Computed values

| crystal | system | functional | remark | result |
|---|---|---|---|---|
| TiO$_{2}$ (anatase, 24 f.u.) with 2 of the Ti sites occupied by La and 1 of the O sites vacant | lowest arrangement found, stress-free, space group Pmm2, the ideal anatase cell's axes a ≤ b | PBEsol on r²SCAN+rVV10 geometries | not checked against measurements; the anatase cell is partly reconstructed; its symmetry isn't settled | mean Born effective charge of O along a -3.13 e; mean Born effective charge of O along b -3.04 e; mean Born effective charge of O along c -2.79 e |
| silicon | complex formed by an O interstitial and an O interstitial, charge 0, Cs symmetry | r²SCAN | - | mean distance from O to 2 Si neighbours (for one of the defect's two O, 64-site cell, one k-point) 1.634 Å; mean distance from O to 2 Si neighbours (for the other of the defect's two O, 64-site cell, one k-point) 1.641 Å; net spin moment 0 μB |
| W (110), bare | MoCl5 adsorbed on a full inhibitor layer of pyridine (bound by pyridine → C5H4N* + ½ H2; 4.7 per nm²), 1.48 nm² cell | transition-state theory on r²SCAN+rVV10 | not checked against measurements; each molecule is taken to wait as the bound ion; the adsorbed precursor is ionized, so this holds only at about one per cell; with estimated vibrations | Arrhenius activation energy of molecular desorption (400 °C) 2.13 eV; log10 of the prefactor of molecular desorption in s⁻¹ (400 °C) 16.8; log10 of the rate constant of molecular desorption in s⁻¹ (250 °C) -3.7; log10 of the rate constant of molecular desorption in s⁻¹ (400 °C) 0.9; log10 of the rate constant of molecular desorption in s⁻¹ (550 °C) 3.8 |
| CH3CH(CH3)CH3 adsorbed on Si-terminated tetragonal WSi2(112) | - | detailed balance with unit sticking on rev-vdW-DF2 | this method missed its lab check on binding energies | log10 of the desorption rate constant in s⁻¹ (200 °C) 11.5; log10 of the desorption rate constant in s⁻¹ (300 °C) 12.1; log10 of the desorption rate constant in s⁻¹ (400 °C) 12.4 |